Relaxed structures from a DFT study of S substituting for Al at the coincidence interface of RuAl(110) with O-terminated α-quartz SiO2(0001)

They can include metastable forms and reference structures, such as a clean host or a free molecule. Learned potentials proposed many of the starting structures, and made any amorphous part.

A periodic cell (Al65O72Ru66SSi30), relaxed in r2SCAN with the first 38 atoms held:
234
Lattice="0 8.4365 0 -14.9137 0 0 -0.4803 -0.4658 24.4985" pbc="T T T"
Si -7.204 1.386 21.048
Si -12.244 1.448 21.085
Si -4.684 5.603 21.059
Si -9.737 5.685 21.062
Si -2.287 1.564 21.209
Si -14.626 5.866 21.15
O -5.94 1.934 21.897
O -3.353 5.96 21.913
O -13.342 0.714 22.037
O -10.944 1.733 22.004
O -10.786 4.905 22.041
O -5.75 5.009 22.131
O -13.321 6.007 22.081
O -8.534 6.11 22.073
O -8.107 0.61 22.187
O -1.005 1.626 22.215
O -3.445 1.168 22.319
O -0.766 5.387 22.341
Al -2.356 5.418 23.339
Al -5.171 1.172 23.378
Al -14.395 1.254 23.397
Ru -10.044 3.383 23.498
Ru -6.549 3.363 23.513
Al -11.093 0.989 23.643
Al -8.234 5.227 23.639
Al -11.251 5.661 23.627
Ru -9.485 7.542 23.556
Ru -12.856 7.611 23.581
Ru -3.693 7.573 23.608
Al -8.305 1.555 23.715
Ru -0.801 3.388 23.709
Al -14.129 5.356 23.68
Ru -6.838 7.683 23.672
Al -2.236 1.227 23.808
Ru -3.743 3.349 23.796
Al -5.337 5.646 23.759
Ru -0.823 7.485 23.801
Ru -12.723 3.238 23.884
Ru -6.248 1.718 1.099
Ru -12.256 1.817 1.052
Ru -3.246 5.911 1.11
Ru -9.254 5.96 1.137
Ru -0.349 6.013 1.144
Ru -9.272 1.729 1.178
Ru -0.25 1.702 1.198
Ru -3.343 1.761 1.182
Al -7.78 3.844 1.158
Al -4.85 3.869 1.238
Ru -12.225 5.929 1.179
Ru -6.31 5.967 1.175
Al -10.752 8.052 1.158
Al -4.764 8.056 1.196
Al -1.744 3.821 1.288
Al -13.826 3.897 1.321
Al -10.649 3.878 1.309
Al -13.657 8.062 1.26
Al -7.791 8.07 1.253
Al -1.869 8.107 1.273
Al -13.708 1.731 3.33
Al -10.774 1.744 3.304
Al -7.76 1.723 3.277
Al -4.822 1.744 3.299
Al -1.802 1.73 3.293
Ru -12.252 3.844 3.338
Ru -9.242 3.83 3.333
Ru -3.298 3.841 3.301
Ru -6.304 3.856 3.275
Al -10.745 5.945 3.315
Al -4.767 5.948 3.263
Al -13.739 5.959 3.317
Al -7.806 5.968 3.3
Al -1.81 5.958 3.308
Ru -12.223 8.059 3.314
Ru -9.284 8.069 3.302
Ru -6.277 8.057 3.308
Ru -3.316 8.066 3.306
Ru -0.307 8.06 3.302
Ru -0.317 3.845 3.373
Ru -6.3 1.739 5.4
Ru -3.303 1.73 5.386
Ru -0.315 1.733 5.425
Al -10.809 3.84 5.406
Al -4.79 3.847 5.362
Al -1.842 3.843 5.431
Al -7.743 3.85 5.389
Ru -9.281 5.932 5.449
Ru -6.278 5.958 5.379
Ru -3.294 5.969 5.399
Ru -0.331 5.951 5.439
Al -13.78 8.054 5.403
Al -10.723 8.059 5.415
Al -7.813 8.067 5.399
Al -4.789 8.071 5.41
Al -1.793 8.067 5.394
Ru -12.25 1.698 5.469
Ru -9.278 1.754 5.454
Al -13.705 3.841 5.463
Ru -12.254 5.97 5.471
Al -7.766 5.995 7.448
Al -7.766 1.707 7.521
Al -4.806 1.744 7.481
Al -13.741 1.767 7.539
Al -1.829 1.762 7.488
Ru -9.265 3.828 7.515
Ru -6.305 3.844 7.511
Ru -0.338 3.828 7.516
Ru -3.366 3.851 7.501
Al -13.796 5.915 7.528
Al -4.774 5.981 7.452
Ru -12.291 8.044 7.549
Ru -6.309 8.077 7.477
Ru -3.244 8.084 7.491
Al -10.795 1.723 7.575
Al -10.778 5.94 7.552
Al -1.823 5.947 7.564
Ru -0.295 8.078 7.612
Ru -12.184 3.832 7.701
Ru -9.354 8.064 7.657
Al -4.771 8.161 9.402
Al -1.875 3.913 9.525
Ru -7.856 3.961 9.54
Al -13.954 3.802 9.621
Al -4.829 3.838 9.636
Ru -9.208 6.049 9.608
Ru -6.269 5.97 9.568
Ru -9.261 1.666 9.659
Ru -0.403 1.696 9.673
Ru -6.272 1.792 9.71
Ru -3.28 1.775 9.666
Ru -12.362 5.837 9.705
Ru -3.435 5.974 9.736
Al -1.855 7.918 9.685
Ru -13.612 8.015 9.685
Ru -11.043 8.073 9.745
Al -7.58 8.12 9.653
Ru -10.422 3.865 9.804
Ru -0.319 5.923 9.78
Ru -12.319 1.774 9.866
S -1.885 1.185 11.361
Ru -12.226 3.621 11.46
Ru -9.259 7.787 11.464
Al -7.732 2.521 11.551
Al -10.838 5.919 11.649
Al -4.944 6.663 11.588
Al -4.814 1.522 11.721
Al -7.592 5.796 11.741
Al -2.037 5.585 11.781
Al -14.188 1.063 11.857
Al -10.472 1.78 11.916
Al -13.611 6.292 12.008
O -4.796 -0.122 12.597
O -2.429 4.108 12.625
O -7.507 4.207 12.654
O -14.474 7.883 12.773
O -9.01 2.384 12.931
O -13.474 4.643 12.877
O -6.373 6.553 12.936
O -10.421 0.342 13.012
O -11.953 6.655 12.974
O -4.566 2.567 13.068
O -1.881 6.688 13.111
O -14.399 2.183 13.169
Si -3.479 3.567 13.698
Si -0.842 7.625 13.839
Si -5.789 7.806 13.818
Si -13.853 3.458 13.948
Si -8.413 3.582 13.862
Si -11.247 7.763 13.952
O -6.844 0.479 14.332
O -1.603 0.482 14.425
O -4.313 4.813 14.373
O -9.522 4.578 14.46
O -12.338 0.215 14.739
O -2.709 2.84 14.936
O -12.603 2.901 14.877
O -7.502 2.954 15.03
O -14.864 4.226 14.953
O -10.242 7.029 15.002
O -15.028 6.902 15.087
O -4.98 7.243 15.086
Si -7.044 1.507 15.598
Si -2.065 1.523 15.564
Si -4.489 5.787 15.631
Si -12.233 1.539 15.676
Si -9.638 5.683 15.659
Si -14.625 5.552 15.837
O -10.703 1.672 16.184
O -13.067 5.701 16.238
O -8.149 5.892 16.249
O -5.652 1.678 16.375
O -0.763 1.92 16.426
O -3.087 5.997 16.403
O -3.14 0.866 16.599
O -8.197 0.963 16.589
O -5.618 5.23 16.659
O -10.597 5.146 16.841
O -13.199 1.255 16.94
O -0.589 5.403 17.174
Si -9.62 1.259 17.311
Si -4.514 1.14 17.391
Si -7.056 5.431 17.367
Si -12.068 5.413 17.465
Si -14.678 1.405 17.563
Si -2.128 5.542 17.612
O -4.99 -0.241 18.072
O -10.049 -0.094 18.087
O -7.484 4.051 18.097
O -2.589 4.1 18.147
O -15.215 0.009 18.181
O -12.564 4.114 18.286
O -9.536 2.479 18.365
O -6.996 6.584 18.495
O -12.049 6.685 18.46
O -4.338 2.224 18.585
O -14.628 2.497 18.751
O -2.172 6.644 18.796
Si -8.564 3.483 19.171
Si -6.01 7.645 19.196
Si -11.083 7.757 19.186
Si -3.541 3.445 19.256
Si -13.611 3.568 19.389
Si -1.202 7.803 19.355
O -6.881 0.414 19.808
O -11.961 0.532 19.786
O -4.54 4.558 19.836
O -9.36 4.727 19.814
O -14.5 4.766 19.997
O -2.15 0.466 20.054
O -7.906 2.682 20.396
O -10.313 7.046 20.407
O -5.199 6.987 20.411
O -2.63 2.964 20.514
O -15.13 7.24 20.503
O -12.809 2.878 20.597

A periodic cell (Al65O72Ru66SSi30), relaxed in r2SCAN with the first 38 atoms held:
234
Lattice="0 8.4365 0 -14.9137 0 0 -0.4803 -0.4658 24.4985" pbc="T T T"
Si -7.204 1.386 21.048
Si -12.244 1.448 21.085
Si -4.684 5.603 21.059
Si -9.737 5.685 21.062
Si -2.287 1.564 21.209
Si -14.626 5.866 21.15
O -5.94 1.934 21.897
O -3.353 5.96 21.913
O -13.342 0.714 22.037
O -10.944 1.733 22.004
O -10.786 4.905 22.041
O -5.75 5.009 22.131
O -13.321 6.007 22.081
O -8.534 6.11 22.073
O -8.107 0.61 22.187
O -1.005 1.626 22.215
O -3.445 1.168 22.319
O -0.766 5.387 22.341
Al -2.356 5.418 23.339
Al -5.171 1.172 23.378
Al -14.395 1.254 23.397
Ru -10.044 3.383 23.498
Ru -6.549 3.363 23.513
Al -11.093 0.989 23.643
Al -8.234 5.227 23.639
Al -11.251 5.661 23.627
Ru -9.485 7.542 23.556
Ru -12.856 7.611 23.581
Ru -3.693 7.573 23.608
Al -8.305 1.555 23.715
Ru -0.801 3.388 23.709
Al -14.129 5.356 23.68
Ru -6.838 7.683 23.672
Al -2.236 1.227 23.808
Ru -3.743 3.349 23.796
Al -5.337 5.646 23.759
Ru -0.823 7.485 23.801
Ru -12.723 3.238 23.884
Ru -6.249 1.722 1.1
Ru -12.251 1.82 1.05
Ru -3.247 5.916 1.105
Ru -9.25 5.965 1.137
Ru -0.347 6.016 1.14
Ru -9.269 1.734 1.181
Ru -0.248 1.706 1.194
Ru -3.344 1.768 1.178
Al -7.777 3.847 1.155
Al -4.852 3.874 1.237
Ru -12.221 5.934 1.176
Ru -6.31 5.973 1.173
Al -10.745 8.056 1.155
Al -4.764 8.061 1.193
Al -1.743 3.826 1.285
Al -13.822 3.9 1.317
Al -10.643 3.882 1.308
Al -13.652 8.068 1.256
Al -7.79 8.075 1.255
Al -1.869 8.111 1.27
Al -13.693 1.738 3.317
Al -7.751 1.729 3.286
Al -1.804 1.737 3.285
Al -10.767 1.752 3.308
Al -4.828 1.753 3.296
Ru -9.231 3.837 3.334
Ru -3.301 3.845 3.293
Ru -12.242 3.851 3.332
Ru -6.306 3.867 3.275
Al -13.733 5.966 3.303
Al -10.732 5.95 3.31
Al -7.802 5.979 3.299
Al -4.768 5.957 3.253
Al -1.813 5.967 3.294
Ru -12.212 8.065 3.307
Ru -9.281 8.079 3.309
Ru -6.275 8.065 3.308
Ru -3.317 8.077 3.3
Ru -0.3 8.072 3.293
Ru -0.313 3.848 3.363
Ru -3.309 1.75 5.38
Ru -0.307 1.741 5.402
Ru -6.288 1.753 5.42
Al -13.696 3.85 5.449
Al -10.794 3.848 5.4
Al -7.732 3.86 5.402
Al -4.8 3.863 5.354
Al -1.84 3.856 5.413
Ru -9.263 5.945 5.449
Ru -12.24 5.977 5.441
Ru -6.275 5.977 5.38
Ru -3.306 5.977 5.377
Ru -0.327 5.96 5.398
Al -13.759 8.06 5.397
Al -10.723 8.069 5.436
Al -7.804 8.083 5.412
Al -4.786 8.087 5.408
Al -1.795 8.079 5.377
Ru -12.243 1.706 5.463
Ru -9.267 1.759 5.459
Al -1.828 1.761 7.438
Al -7.754 1.728 7.54
Al -13.76 1.764 7.522
Al -4.761 1.766 7.532
Ru -9.252 3.841 7.522
Ru -6.284 3.859 7.535
Ru -3.375 3.879 7.483
Ru -0.343 3.851 7.49
Al -13.791 5.908 7.468
Al -10.746 5.953 7.517
Al -7.738 6.011 7.459
Al -4.773 6.008 7.45
Al -1.844 5.979 7.487
Ru -6.285 8.112 7.49
Ru -3.246 8.094 7.478
Al -10.772 1.717 7.56
Ru -12.303 8.028 7.588
Ru -0.28 8.064 7.567
Ru -12.168 3.835 7.671
Ru -9.33 8.064 7.678
Al -1.901 3.985 9.431
Al -4.723 8.238 9.426
Al -13.936 3.809 9.589
Ru -7.859 3.996 9.552
Ru -12.384 5.847 9.602
Ru -6.231 6.006 9.577
Ru -9.172 6.102 9.649
Al -1.821 8.029 9.637
Ru -9.231 1.702 9.68
Ru -6.235 1.845 9.732
Ru -0.438 1.762 9.651
Al -4.766 3.869 9.666
Ru -0.357 5.937 9.687
Ru -13.687 8.141 9.726
Al -7.527 8.166 9.664
Ru -12.307 1.812 9.78
Ru -3.144 1.809 9.759
Ru -10.429 3.919 9.801
Ru -3.411 6.053 9.755
Ru -11.043 8.135 9.791
S -13.773 6.521 11.256
Ru -9.245 7.869 11.424
Ru -12.094 3.444 11.473
Al -7.676 2.555 11.571
Al -10.932 5.957 11.611
Al -4.932 6.734 11.598
Al -4.701 1.57 11.727
Al -1.496 2.703 11.74
Al -2.05 5.731 11.75
Al -7.535 5.828 11.722
Al -14.133 1.201 11.82
Al -10.392 1.74 12.014
O -4.765 -0.073 12.64
O -2.331 4.066 12.658
O -7.458 4.259 12.657
O -14.974 2.577 12.894
O -6.366 6.613 12.947
O -14.574 0.059 13.044
O -8.937 2.423 12.963
O -12.991 4.262 12.969
O -10.31 0.331 13.112
O -4.501 2.611 13.121
O -1.705 6.749 13.079
O -11.473 6.412 13.19
Si -3.482 3.629 13.791
Si -5.784 7.859 13.839
Si -13.978 3.436 13.91
Si -8.352 3.639 13.878
Si -0.834 7.817 13.883
Si -11.02 7.659 14.06
O -6.84 0.531 14.339
O -4.236 4.954 14.331
O -1.879 0.532 14.417
O -9.456 4.616 14.496
O -12.223 -0.042 14.848
O -14.871 4.459 14.775
O -13.095 2.451 14.851
O -7.411 3.023 15.029
O -2.699 2.961 15.036
O -5.015 7.288 15.136
O -15.092 7.103 15.194
O -9.946 7.139 15.176
Si -7.079 1.547 15.606
Si -2.126 1.568 15.618
Si -12.36 1.305 15.712
Si -9.549 5.687 15.73
Si -4.467 5.853 15.662
Si -14.63 5.694 15.791
O -10.869 1.74 16.208
O -13.075 5.742 16.223
O -8.067 5.792 16.344
O -0.741 1.882 16.382
O -3.063 6.053 16.418
O -8.315 1.048 16.506
O -5.725 1.663 16.454
O -3.18 0.967 16.686
O -5.541 5.187 16.68
O -10.603 5.151 16.831
O -13.248 1.011 17.027
O -0.589 5.382 17.12
Si -9.719 1.317 17.275
Si -12.078 5.422 17.445
Si -6.967 5.356 17.436
Si -4.57 1.162 17.461
Si -14.721 1.343 17.576
Si -2.111 5.515 17.605
O -4.976 -0.252 18.111
O -10.089 -0.044 18.071
O -2.612 4.063 18.095
O -0.439 -0.006 18.188
O -7.394 3.981 18.17
O -12.597 4.114 18.244
O -9.565 2.531 18.331
O -12.046 6.672 18.469
O -6.926 6.52 18.552
O -4.411 2.24 18.658
O -14.637 2.478 18.725
O -2.172 6.553 18.849
Si -8.565 3.472 19.179
Si -5.996 7.636 19.235
Si -11.087 7.76 19.18
Si -3.542 3.45 19.253
Si -13.623 3.56 19.363
Si -1.26 7.763 19.392
O -6.887 0.409 19.807
O -11.971 0.515 19.802
O -4.518 4.589 19.821
O -9.338 4.736 19.812
O -14.503 4.76 19.995
O -2.21 0.421 20.092
O -7.96 2.653 20.415
O -10.293 7.047 20.389
O -2.606 2.96 20.489
O -5.186 7.013 20.464
O -15.135 7.243 20.513
O -12.809 2.87 20.566

A periodic cell (Al65O72Ru66SSi30), relaxed in r2SCAN with the first 38 atoms held:
234
Lattice="0 8.4365 0 -14.9137 0 0 -0.4803 -0.4658 24.4985" pbc="T T T"
Si -7.204 1.386 21.048
Si -12.244 1.448 21.085
Si -4.684 5.603 21.059
Si -9.737 5.685 21.062
Si -2.287 1.564 21.209
Si -14.626 5.866 21.15
O -5.94 1.934 21.897
O -3.353 5.96 21.913
O -13.342 0.714 22.037
O -10.944 1.733 22.004
O -10.786 4.905 22.041
O -5.75 5.009 22.131
O -13.321 6.007 22.081
O -8.534 6.11 22.073
O -8.107 0.61 22.187
O -1.005 1.626 22.215
O -3.445 1.168 22.319
O -0.766 5.387 22.341
Al -2.356 5.418 23.339
Al -5.171 1.172 23.378
Al -14.395 1.254 23.397
Ru -10.044 3.383 23.498
Ru -6.549 3.363 23.513
Al -11.093 0.989 23.643
Al -8.234 5.227 23.639
Al -11.251 5.661 23.627
Ru -9.485 7.542 23.556
Ru -12.856 7.611 23.581
Ru -3.693 7.573 23.608
Al -8.305 1.555 23.715
Ru -0.801 3.388 23.709
Al -14.129 5.356 23.68
Ru -6.838 7.683 23.672
Al -2.236 1.227 23.808
Ru -3.743 3.349 23.796
Al -5.337 5.646 23.759
Ru -0.823 7.485 23.801
Ru -12.723 3.238 23.884
Ru -6.244 1.719 1.101
Ru -12.248 1.819 1.053
Ru -3.241 5.911 1.109
Ru -9.247 5.96 1.14
Ru -0.346 6.012 1.143
Ru -9.266 1.731 1.182
Ru -0.245 1.706 1.196
Ru -3.34 1.765 1.182
Al -7.771 3.844 1.162
Al -4.845 3.871 1.247
Ru -12.218 5.93 1.179
Ru -6.305 5.968 1.179
Al -10.742 8.052 1.155
Al -4.756 8.056 1.201
Al -1.741 3.821 1.296
Al -13.818 3.899 1.325
Al -10.64 3.878 1.315
Al -13.654 8.063 1.262
Al -7.784 8.07 1.255
Al -1.865 8.11 1.276
Al -13.693 1.731 3.317
Al -10.761 1.746 3.31
Al -7.74 1.722 3.286
Al -4.817 1.746 3.301
Al -1.792 1.733 3.298
Ru -12.232 3.847 3.344
Ru -9.224 3.83 3.345
Ru -3.295 3.838 3.311
Ru -6.299 3.861 3.289
Al -10.727 5.943 3.321
Al -13.725 5.96 3.314
Al -7.794 5.971 3.31
Al -4.756 5.95 3.267
Al -1.805 5.957 3.313
Ru -12.205 8.057 3.308
Ru -9.271 8.07 3.305
Ru -6.267 8.056 3.312
Ru -3.304 8.07 3.313
Ru -0.299 8.06 3.305
Ru -0.303 3.844 3.375
Ru -6.275 1.743 5.421
Ru -3.303 1.733 5.396
Ru -0.283 1.731 5.425
Ru -9.252 1.758 5.448
Al -10.78 3.838 5.433
Al -1.824 3.847 5.425
Al -7.72 3.851 5.43
Al -4.791 3.854 5.385
Ru -6.263 5.964 5.397
Ru -3.294 5.972 5.407
Ru -0.302 5.953 5.427
Al -13.748 8.05 5.385
Al -10.707 8.062 5.417
Al -7.795 8.069 5.403
Al -4.775 8.073 5.41
Al -1.783 8.07 5.406
Ru -12.243 1.704 5.461
Al -13.687 3.845 5.467
Ru -9.257 5.929 5.463
Ru -12.227 5.966 5.474
Al -1.807 1.814 7.405
Al -10.783 1.721 7.523
Al -7.746 1.72 7.527
Al -4.749 1.748 7.524
Ru -0.306 3.841 7.538
Ru -3.352 3.867 7.525
Al -13.773 5.92 7.525
Al -1.802 5.906 7.47
Al -7.728 5.991 7.481
Al -4.76 5.993 7.479
Ru -12.289 8.046 7.545
Ru -6.275 8.094 7.482
Al -13.74 1.755 7.571
Ru -9.22 3.836 7.585
Ru -6.284 3.843 7.587
Al -10.745 5.942 7.563
Ru -9.321 8.069 7.634
Ru -3.186 8.085 7.575
Ru -0.297 8.062 7.642
Ru -12.17 3.824 7.72
S -1.781 8.003 9.445
Al -4.821 8.191 9.433
Al -1.863 3.951 9.47
Ru -9.303 1.665 9.605
Ru -9.156 6.029 9.61
Ru -6.219 5.953 9.598
Al -7.574 8.105 9.643
Ru -0.411 1.631 9.705
Ru -3.102 1.692 9.744
Ru -6.209 1.812 9.714
Al -13.986 3.83 9.664
Ru -7.834 3.895 9.682
Al -4.713 3.864 9.689
Ru -12.35 5.826 9.686
Ru -13.531 8.029 9.719
Ru -11.002 8.045 9.732
Ru -12.272 1.794 9.828
Ru -10.394 3.879 9.842
Ru -0.364 6.049 9.786
Ru -3.327 6.134 9.762
Al -7.81 1.877 11.513
Ru -12.223 3.59 11.473
Ru -9.28 7.898 11.464
Al -10.814 5.936 11.62
Al -4.884 6.706 11.597
Al -4.671 1.565 11.695
Al -14.013 1.111 11.8
Al -1.409 2.609 11.75
Al -1.982 5.619 11.767
Al -7.595 5.951 11.755
Al -13.604 6.285 11.934
Al -10.497 1.827 11.972
O -4.649 -0.032 12.641
O -2.246 3.971 12.678
O -7.628 4.572 12.815
O -14.476 8.013 12.792
O -8.919 2.401 12.894
O -13.544 4.643 12.86
O -11.971 6.647 12.938
O -6.281 6.692 12.884
O -14.894 2.373 12.993
O -4.525 2.659 13.047
O -10.44 0.384 13.074
O -1.81 6.647 13.144
Si -8.406 3.65 13.823
Si -3.472 3.6 13.762
Si -0.823 7.678 13.833
Si -5.707 7.909 13.804
Si -14.046 3.494 13.889
Si -11.248 7.723 13.939
O -1.682 0.533 14.335
O -6.797 0.554 14.297
O -4.179 4.945 14.315
O -9.648 4.409 14.547
O -12.906 2.697 14.746
O -12.361 0.104 14.781
O -14.974 4.318 14.927
O -10.236 6.952 14.949
O -2.736 2.865 14.995
O -7.441 3.02 14.969
O -15.045 7.008 15.135
O -4.958 7.31 15.099
Si -2.107 1.502 15.567
Si -7.07 1.57 15.562
Si -9.677 5.605 15.648
Si -4.477 5.854 15.626
Si -12.334 1.467 15.65
Si -14.658 5.62 15.839
O -10.821 1.745 16.153
O -13.091 5.686 16.215
O -8.177 5.835 16.213
O -5.709 1.688 16.412
O -0.781 1.874 16.394
O -3.098 6.034 16.437
O -8.291 1.027 16.475
O -3.189 0.851 16.577
O -5.629 5.225 16.577
O -10.628 5.166 16.878
O -13.247 1.202 16.952
Si -9.694 1.31 17.246
O -0.603 5.448 17.185
Si -7.064 5.413 17.32
Si -4.553 1.139 17.397
Si -12.105 5.425 17.469
Si -14.72 1.381 17.571
Si -2.141 5.547 17.637
O -10.109 -0.053 18.023
O -4.995 -0.248 18.076
O -7.467 4.043 18.084
O -2.595 4.087 18.126
O -0.363 -0.006 18.18
O -9.555 2.511 18.317
O -12.613 4.121 18.272
O -6.992 6.58 18.436
O -12.095 6.705 18.455
O -4.337 2.22 18.583
O -14.667 2.494 18.737
O -2.197 6.615 18.848
Si -8.565 3.482 19.149
Si -6.028 7.631 19.186
Si -11.092 7.766 19.159
Si -3.538 3.441 19.253
Si -13.641 3.56 19.383
Si -1.227 7.787 19.379
O -6.892 0.396 19.811
O -11.959 0.532 19.788
O -4.531 4.556 19.834
O -9.347 4.719 19.82
O -14.524 4.759 19.999
O -2.173 0.454 20.065
O -7.911 2.661 20.364
O -10.296 7.035 20.355
O -5.215 6.97 20.397
O -2.615 2.96 20.498
O -15.123 7.243 20.503
O -12.825 2.867 20.577

A slab (Al65O72Ru66SSi30, net moment 1.8 μB), relaxed in r2SCAN with the first 38 atoms held:
234
Lattice="0 8.4365 0 -14.9137 0 0 0 0 36.77" pbc="T T F"
Si -7.204 1.386 15.148
Si -12.244 1.448 15.185
Si -4.684 5.603 15.159
Si -9.737 5.685 15.162
Si -14.626 5.866 15.25
Si -2.287 1.564 15.309
O -5.94 1.934 15.997
O -3.353 5.96 16.013
O -13.342 0.714 16.137
O -10.944 1.733 16.104
O -10.786 4.905 16.141
O -5.75 5.009 16.231
O -13.321 6.007 16.181
O -8.534 6.11 16.173
O -8.107 0.61 16.287
O -1.005 1.626 16.315
O -3.445 1.168 16.419
O -0.766 5.387 16.441
Al -2.356 5.418 17.439
Al -5.171 1.172 17.478
Al -14.395 1.254 17.497
Ru -10.044 3.383 17.598
Ru -6.549 3.363 17.613
Al -11.093 0.989 17.743
Al -8.234 5.227 17.739
Al -11.251 5.661 17.727
Ru -9.485 7.542 17.656
Ru -12.856 7.611 17.681
Ru -3.693 7.573 17.708
Al -8.305 1.555 17.815
Ru -0.801 3.388 17.809
Al -14.129 5.356 17.78
Ru -6.838 7.683 17.772
Al -2.236 1.227 17.909
Ru -3.743 3.349 17.896
Al -5.337 5.646 17.859
Ru -0.823 7.485 17.901
Ru -12.723 3.238 17.984
O -13.85 2.839 6.516
O -3.939 2.791 6.52
O -1.364 6.989 6.505
O -8.907 2.719 6.586
O -11.407 6.955 6.597
O -6.419 6.983 6.592
O -14.807 1.984 7.495
O -4.86 2.014 7.595
O -12.311 6.102 7.625
O -2.322 6.218 7.552
O -9.784 1.904 7.669
O -7.322 6.194 7.673
Si -13.894 3.19 8.093
Si -8.885 3.176 8.137
Si -3.903 3.24 8.072
Si -6.386 7.44 8.142
Si -1.37 7.438 8.057
Si -11.424 7.354 8.165
O -2.023 0.367 8.548
O -7.046 0.358 8.65
O -9.603 4.503 8.647
O -4.53 4.61 8.582
O -12.162 0.229 8.693
O -14.597 4.506 8.655
O -2.67 2.877 9.045
O -12.681 2.799 9.082
O -7.62 2.885 9.101
O -10.179 7.028 9.141
O -5.139 7.108 9.113
O -0.158 7.075 9.058
Si -2.125 1.499 9.685
Si -14.579 5.693 9.74
Si -4.608 5.717 9.746
Si -12.166 1.428 9.768
Si -7.102 1.507 9.776
Si -9.632 5.644 9.783
O -10.679 1.659 10.346
O -13.098 5.897 10.349
O -0.686 1.807 10.356
O -8.163 5.869 10.413
O -3.164 5.987 10.425
O -5.652 1.75 10.451
O -3.145 0.978 10.829
O -8.156 1.051 10.915
O -5.642 5.191 10.874
O -13.168 1.052 10.991
O -10.643 5.182 10.965
O -0.664 5.326 10.96
Si -4.581 1.187 11.531
Si -9.639 1.252 11.515
Si -7.1 5.387 11.538
Si -14.644 1.339 11.578
Si -12.116 5.462 11.56
Si -2.138 5.508 11.582
O -5.073 8.215 12.143
O -0.335 0.001 12.245
O -7.545 3.987 12.213
O -2.606 4.081 12.176
O -10.071 8.3 12.214
O -12.646 4.136 12.306
O -9.652 2.458 12.59
O -12.093 6.668 12.631
O -4.418 2.252 12.74
O -14.618 2.487 12.718
O -7.03 6.535 12.671
O -2.111 6.603 12.781
Si -8.616 3.459 13.312
Si -3.534 3.455 13.337
Si -6.039 7.633 13.307
Si -11.106 7.739 13.321
Si -13.642 3.555 13.438
Si -1.216 7.783 13.425
O -6.902 0.408 13.913
O -11.974 0.524 13.894
O -4.506 4.581 13.928
O -9.375 4.741 13.912
O -14.522 4.74 14.098
O -2.161 0.431 14.164
O -7.921 2.687 14.529
O -5.181 6.995 14.502
O -10.321 7.053 14.541
O -12.827 2.853 14.633
O -2.597 2.951 14.567
O -0.221 7.22 14.565
Ru -12.734 1.354 19.647
Ru -6.719 1.247 19.7
Ru -3.725 5.442 19.715
Ru -9.724 5.492 19.736
Ru -0.831 5.542 19.745
Ru -0.734 1.232 19.796
Ru -9.74 1.259 19.775
Ru -3.822 1.29 19.784
Al -8.245 3.376 19.759
Al -5.326 3.4 19.847
Ru -12.7 5.441 19.759
Ru -6.781 5.498 19.776
Al -11.222 7.583 19.753
Al -5.237 7.583 19.805
Al -14.321 3.422 19.93
Al -11.104 3.402 19.912
Al -2.23 3.351 19.895
Al -14.139 7.593 19.856
Al -8.259 7.598 19.858
Al -2.347 7.636 19.883
Al -8.21 1.249 21.871
Al -14.188 1.266 21.916
Al -11.245 1.277 21.885
Al -5.287 1.275 21.913
Al -2.283 1.258 21.897
Ru -12.713 3.38 21.924
Ru -9.695 3.366 21.94
Ru -6.777 3.382 21.894
Ru -3.779 3.368 21.918
Al -14.219 5.49 21.893
Al -11.206 5.478 21.894
Al -8.256 5.504 21.898
Al -5.246 5.476 21.874
Al -2.293 5.491 21.918
Ru -12.695 7.592 21.896
Ru -9.748 7.602 21.908
Ru -6.739 7.587 21.925
Ru -3.79 7.595 21.931
Ru -0.782 7.593 21.919
Ru -0.799 3.373 21.973
Ru -12.723 1.245 24.025
Ru -9.726 1.28 23.999
Ru -6.753 1.264 24.023
Ru -3.768 1.266 24.019
Ru -0.791 1.267 24.023
Al -14.169 3.374 24.041
Al -11.242 3.375 24.018
Al -8.21 3.377 24.039
Al -5.286 3.371 24.007
Al -2.302 3.378 24.038
Ru -12.722 5.504 24.013
Ru -9.728 5.467 24.022
Ru -6.743 5.486 24.007
Ru -3.784 5.488 24.022
Ru -0.785 5.484 24.017
Al -14.222 7.594 24.029
Al -11.214 7.592 24.02
Al -8.264 7.59 24.031
Al -2.269 7.589 24.036
Al -5.257 7.597 24.051
Al -11.214 1.266 26.02
Al -11.234 5.483 26.032
Al -8.245 1.232 26.065
Al -2.276 1.249 26.132
Al -14.242 1.286 26.116
Al -5.238 1.258 26.131
Ru -3.817 3.369 26.111
Ru -0.773 3.372 26.118
Al -14.224 5.463 26.09
Al -8.226 5.516 26.08
Al -5.258 5.488 26.128
Al -2.282 5.498 26.105
Ru -6.756 7.591 26.145
Ru -12.63 3.372 26.241
Ru -9.684 3.379 26.229
Ru -6.81 3.377 26.196
Ru -12.767 7.595 26.245
Ru -9.828 7.586 26.236
Ru -3.743 7.603 26.156
Ru -0.731 7.602 26.214
Al -2.306 3.369 28.008
Ru -9.775 1.194 28.126
Ru -12.648 1.339 28.119
Ru -12.681 5.417 28.137
Ru -9.78 5.559 28.132
Ru -6.777 1.283 28.199
Al -14.309 3.361 28.219
Al -5.258 3.358 28.189
Al -8.152 7.589 28.227
Al -5.229 7.594 28.157
Al -2.25 7.561 28.239
Ru -6.762 5.46 28.255
Ru -3.747 5.474 28.336
Ru -0.789 5.492 28.259
Ru -3.721 1.244 28.439
Ru -0.824 1.231 28.359
Ru -8.388 3.378 28.433
Ru -10.964 3.382 28.47
Ru -14.083 7.596 28.458
Ru -11.495 7.591 28.492
Al -5.447 1.134 30.149
Al -8.334 1.361 30.15
S -2.213 2.196 30.064
Al -2.19 4.758 30.119
Al -5.287 5.483 30.142
Al -14.001 1.114 30.162
Ru -12.763 3.361 30.21
Al -8.345 5.388 30.159
Al -14.13 5.542 30.154
Ru -9.697 7.59 30.203
Al -11.191 1.294 30.263
Al -11.232 5.47 30.266
